Calculated properties

Q: What does binary-encounter-Bethe (BEB) theory on Hartree-Fock orbitals with an ωB97M-V threshold give for gaseous GeCl3(SMe) (name: trichloro(methanethiolato)germane) (remark: not checked against measurements)?
A: The peak total electron-impact ionization cross section is 17.7 Å² and the electron energy at the peak of the ionization cross section is 70 eV.

Task: estimate the binary-encounter-Bethe (BEB) theory on Hartree-Fock orbitals with an ωB97M-V threshold result for gaseous Si(NMe2)2(OH) (name: bis(dimethylamido)(hydroxo)silicon) (remark: not checked against measurements).
Answer: peak total electron-impact ionization cross section 20.0 Å² and electron energy at the peak of the ionization cross section 77 eV

Task: estimate the binary-encounter-Bethe (BEB) theory on Hartree-Fock orbitals with an ωB97M-V threshold result for gaseous SnF(dmamp) (name: (1-dimethylamino-2-methyl-2-propoxo)fluorotin) (remark: not checked against measurements).
Answer: peak total electron-impact ionization cross section 22.6 Å² and electron energy at the peak of the ionization cross section 80 eV

Task: estimate the binary-encounter-Bethe (BEB) theory on Hartree-Fock orbitals with an ωB97M-V threshold result for gaseous NbF (name: niobium monofluoride) (remark: not checked against measurements; Hartree-Fock's electronic state may differ from DFT's).
Answer: peak total electron-impact ionization cross section 6.44 Å² and electron energy at the peak of the ionization cross section 70 eV

Q: What does binary-encounter-Bethe (BEB) theory on Hartree-Fock orbitals with an ωB97M-V threshold give for gaseous Hf(NMe2)(OMe) (name: (dimethylamido)(methoxo)hafnium) (remark: not checked against measurements; Hartree-Fock's electronic state may differ from DFT's)?
A: The peak total electron-impact ionization cross section is 17.3 Å² and the electron energy at the peak of the ionization cross section is 70 eV.

Q: What does binary-encounter-Bethe (BEB) theory on Hartree-Fock orbitals with an ωB97M-V threshold give for gaseous Se(iPr)Cl (name: chloro(isopropyl)selenium) (remark: not checked against measurements)?
A: The peak total electron-impact ionization cross section is 15.1 Å² and the electron energy at the peak of the ionization cross section is 70 eV.

Task: estimate the binary-encounter-Bethe (BEB) theory on Hartree-Fock orbitals with an ωB97M-V threshold result for gaseous Ir(acac)(cod) (name: (acetylacetonato)(1,5-cyclooctadiene)iridium) (remark: not checked against measurements; Hartree-Fock's electronic state may differ from DFT's).
Answer: peak total electron-impact ionization cross section 39.8 Å² and electron energy at the peak of the ionization cross section 77 eV

Task: estimate the binary-encounter-Bethe (BEB) theory on Hartree-Fock orbitals with an ωB97M-V threshold result for gaseous Ta(NtBu)H (name: (tert-butylimido)hydridotantalum) (remark: not checked against measurements; Hartree-Fock's electronic state may differ from DFT's; a ground state's spin is unsure; spin-contaminated; lacks the spin-orbit correction).
Answer: peak total electron-impact ionization cross section 19.1 Å² and electron energy at the peak of the ionization cross section 68 eV

Q: What does binary-encounter-Bethe (BEB) theory on Hartree-Fock orbitals with an ωB97M-V threshold give for gaseous SbH(NHMe)2 (name: hydridobis(methylamido)antimony) (remark: not checked against measurements)?
A: The peak total electron-impact ionization cross section is 15.9 Å² and the electron energy at the peak of the ionization cross section is 68 eV.

Task: estimate the binary-encounter-Bethe (BEB) theory on Hartree-Fock orbitals with an ωB97M-V threshold result for gaseous BiI3 (name: bismuth triiodide) (remark: not checked against measurements).
Answer: peak total electron-impact ionization cross section 20.3 Å² and electron energy at the peak of the ionization cross section 52 eV

Task: estimate the binary-encounter-Bethe (BEB) theory on Hartree-Fock orbitals with an ωB97M-V threshold result for gaseous ZrMe(OMe) (name: methoxo(methyl)zirconium) (remark: not checked against measurements; Hartree-Fock's electronic state may differ from DFT's; a ground state's spin is unsure).
Answer: peak total electron-impact ionization cross section 12.9 Å² and electron energy at the peak of the ionization cross section 70 eV

Task: estimate the binary-encounter-Bethe (BEB) theory on Hartree-Fock orbitals with an ωB97M-V threshold result for gaseous AlCl2(dmae) (name: dichloro(2-dimethylaminoethoxo)aluminium) (remark: not checked against measurements).
Answer: peak total electron-impact ionization cross section 21.4 Å² and electron energy at the peak of the ionization cross section 78 eV